compound	case	method	remark	Bader charge averaged over the cations in cation plane 1 [e]	Bader charge averaged over the cations in cation plane 2 [e]	Bader charge averaged over the cations in cation plane 3 [e]	Bader charge averaged over the cations in cation plane 4 [e]	Bader charge averaged over the cations in cation plane 5 [e]	Bader charge averaged over the cations in cation plane 6 [e]
zero-bias MIM junction of FE Hf0.5Zr0.5O2(001) (Pca2_1) with W(110) on both sides	8 cation planes thick, ordered alloy, bcc W strained to fit the film, abrupt single-domain model, polarization counted from cubic fluorite, polarized from bottom to top, with one O moved from the film's outermost layer into the electrode at the bottom interface, one per 79 Å², neutral cell, planes counted from the interface that the polarization points away from	r2SCAN+rVV10	not checked against measurements; the moved atom left the layer that it was put in	2.42	2.67	2.67	2.67	2.67	2.67
short-circuited Pt/PbTiO3/Pt heterostructure (tetragonal P4mm film, all layers (001)-oriented)	17 cation planes thick, ending in TiO2, fcc Pt strained to fit the film, abrupt single-domain model, with Zr in place of all the outermost cations at its top interface, polarized away from the top interface, planes counted from the interface that the polarization points away from	r2SCAN+rVV10	not checked against measurements	2.56	1.36	2.29	1.43	2.29	1.43